Calculated properties

Task: estimate the HSE06 on r2SCAN+rVV10 geometries result for a free-standing (001) film of 6 cation layers cut from tetragonal (P42/nmc) HfO2 (indexed on a 3.6 × 3.6 × 5.2 Å cell, at -3% biaxial strain, bare) (remark: not checked against measurements; it may have no barrier to the lower form; only metastable).
Answer: surface energy σ (mean of both faces, relative to the equally strained crystal) 1.23 J/m2, total energy referenced to the zero-strain bulk monoclinic phase (space group P21/c) 582.7 meV per cation and absolute vacuum-level difference between the two surfaces 0.00 eV

Task: estimate the r2SCAN ΔSCF on r2SCAN+rVV10 geometries result for an N atom (in C2H6N; bonded to 2 C, and to Si of the surface) of reacted ZrCp(NMe2)3 (split into C9H17N2Zr (on O) and C2H6N (on Si)) on SiO2 (amorphous, dried, strained and exposed Si, free OH: 1.4/nm²) (adsorption density 0.69 nm⁻²) (remark: not checked against measurements; one small patch, and a learned potential made the glass; the surface is metastable, as it has a lower form; other products may be lower).
Answer: N 1s BE shift relative to the average over 3 N atoms with 2 C and one Zr neighbor in free ZrCp(NMe2)3 molecules 1.35 eV, initial-state part of the N 1s shift (relative to N bonded to 2 C and Zr in gaseous ZrCp(NMe2)3, a mean over 3 such atoms) 1.31 eV and final-state (screening) part of the N 1s shift (relative to N bonded to 2 C and Zr in gaseous ZrCp(NMe2)3, a mean over 3 such atoms) 0.04 eV